r²SCAN gives Rh2Zn2B (P4/mbm) a shortest Rh–B distance of 2.11 angstrom and a smallest zinc–zinc separation d<sub>min</sub> of 2.46 angstrom.
r²SCAN gives NiSr<sub>2</sub>AsN (P4/mmm) a N 2p electron count per atom (filled states) of 4.5 and a band center ε_2p − E<sub>F</sub> of occupied N states of -3.93 eV.
r²SCAN gives SnY<sub>6</sub>As<sub>3</sub>S<sub>2</sub> (C2/m) a free-carrier plasma frequency of 3.20 eV, an RMS Fermi velocity of 6.52 ×10⁵ m/s, a bulk resistivity × electron mean free path of 32.8 ×10⁻¹⁶ Ω m², a minimum unscreened plasma frequency of 2.87 eV, a maximum plasma frequency of 3.56 eV and a figure of merit ρλ along the optimal transport axis of 26.2 ×10⁻¹⁶ Ω m².
r2SCAN+rVV10 predicts that C8H14N2O9Sr (C2/c) has a K<sub>0</sub> of 28 GPa.
r2SCAN+U gives C-type FeP<sub>3</sub>O<sub>9</sub> a Bader volume averaged over Fe sites of 7.4 Å^3, a Bader volume averaged over P sites of 2.8 Å^3 and a Bader volume averaged over O sites of 15.8 Å^3.
r²SCAN predicts that CuRh<sub>6</sub>Cr (P4/mmm) has an electronic DOS at the Fermi energy of 1.02 per eV per atom.
r²SCAN gives V<sub>5</sub>Ge<sub>3</sub>B (P6<sub>3</sub>/mcm) a stiffness coefficient c<sub>11</sub> of 287 GPa, a stiffness coefficient c<sub>12</sub> of 45.0 GPa, a stiffness coefficient c<sub>13</sub> of 62.6 GPa, a stiffness coefficient c<sub>33</sub> of 324 GPa and a stiffness coefficient c<sub>44</sub> of 138 GPa.
r²SCAN gives AlPt<sub>3</sub>Fe<sub>2</sub> (Cmmm) a stiffness coefficient c<sub>44</sub> of 95.4 GPa, a stiffness coefficient c<sub>55</sub> of 93.1 GPa and a stiffness coefficient c<sub>66</sub> of 150 GPa.
r²SCAN predicts that ordered Ta<sub>0.75</sub>Nb<sub>0.25</sub>Mo<sub>2</sub> (Immm) has a L* value of 79, a CIE 1976 a* coordinate of 3, a color parameter b* of -3 and a chroma (C*<sub>ab</sub>) of 4.
r²SCAN predicts that Ni<sub>3</sub>Lu<sub>2</sub>B<sub>6</sub> (Cmmm) has a Re(ε) at 633 nm of -4.9 and an imaginary part of the relative permittivity at 633 nm of 20.
HSE06 gives C<sub>23</sub>H<sub>27</sub>BrO<sub>4</sub> (P1) a theoretical direct band gap of 3.75 eV and a theoretical band gap including spin-orbit coupling of 3.75 eV.
r²SCAN gives PdAg4Zn15 (P4/mmm) a L* value of 90, a CIE 1976 a* coordinate of 1, a color parameter b* of 1 and a chroma (C*<sub>ab</sub>) of 2.
r2SCAN shifted to the HSE06 gap gives K<sub>3</sub>NpP<sub>2</sub>O<sub>8</sub> (P2<sub>1</sub>/m) a RI at 589 nm (along b) of 1.66, a RI at 589 nm (37° from the c axis) of 1.66 and a RI at 589 nm (vibration direction 37° from a) of 1.67.
r²SCAN predicts that Pt<sub>3</sub>Y<sub>7</sub> (P6<sub>3</sub>mc) has a worst-axis ρ<sub>0λ</sub> of 40.8 ×10⁻¹⁶ Ω m² and a transport spin polarisation of 14 %.
HSE06 gives Sn<sub>2</sub>Rh<sub>2</sub>TiHfLi<sub>2</sub> (P-4m2) a theoretical direct band gap of 1.81 eV, a theoretical band gap including spin-orbit coupling of 1.59 eV and a theoretical spin-orbit-corrected direct band-gap energy of 1.75 eV.
r2SCAN+U gives RaCe2Mn2O7 (I4/mmm) a Re(ε) at 633 nm of 1.7 and an imaginary part of the relative permittivity at 633 nm of 2.0.
r2SCAN+rVV10 gives Rb2SrCd2Te4 (C2/m) a conduction-band density-of-states effective mass of 0.34 m_e, an electron effective density of states (Nc) at room temperature of 4.9e+18 per cm³, an energy offset of the second conduction band from the first of 0.14 eV, a m<sub>h</sub>* of 0.85 m_e, a valence band DOS mass of 2.3 m_e and an effective valence band density of states (300 K) of 8.5e+19 per cm³.
r2SCAN+rVV10 gives C<sub>18</sub>H<sub>18</sub>INOS (P-1) a distance to the convex hull of 177 meV atom⁻¹, an atomisation energy per atom of 4.90 eV atom⁻¹, a density of 1.69 g/cm^3 and an energy of formation including the spin-orbit interaction of -0.074 eV atom⁻¹.
r²SCAN predicts that SnNbTi (Cmcm) has a free-carrier plasma frequency of 2.44 eV, an RMS Fermi velocity of 2.91 ×10⁵ m/s, a bulk resistivity × electron mean free path of 25.5 ×10⁻¹⁶ Ω m², a minimum unscreened plasma frequency of 1.94 eV, a maximum plasma frequency of 2.72 eV and a figure of merit ρλ along the optimal transport axis of 19.7 ×10⁻¹⁶ Ω m².
r2SCAN+rVV10 predicts that oxammite ((NH<sub>4</sub>)<sub>2</sub>C<sub>2</sub>O<sub>4</sub>·H<sub>2</sub>O) has a N 2p electron count per atom (filled states) of 4.3 and an occupied N 2p band centre relative to the VBM of -6.77 eV.
r²SCAN gives RhPtO<sub>4</sub> (P2/m) an EFG V<sub>zz</sub> (Rh) of -5.22 ×10²¹ V/m² and a η<sub>Q</sub>(Rh) of 0.27.
r²SCAN gives Al<sub>2</sub>Co (Fd-3m) a reflectance at a wavelength of 450 nm of 44 %, a reflectance at a wavelength of 550 nm of 46 %, a reflectance at a wavelength of 633 nm of 52 % and a reflectance at a wavelength of 650 nm of 53 %.
r²SCAN predicts that Na<sub>6</sub>Zn(SO<sub>4</sub>)<sub>4</sub>·2H<sub>2</sub>O (P-1) has an EFG V<sub>zz</sub> (Zn) of -4.71 ×10²¹ V/m², a η<sub>Q</sub>(Zn) of 0.15, a Zn quadrupolar coupling magnitude of 13.9 MHz and a highest NQR transition frequency for Zn of 4.15 MHz.
r²SCAN gives Pd<sub>4</sub>BaAs<sub>2</sub> (Cmmm) a Bader volume averaged over Ba sites of 26.1 Å^3, a Bader volume averaged over Pd sites of 18.5 Å^3 and a Bader volume averaged over As sites of 21.1 Å^3.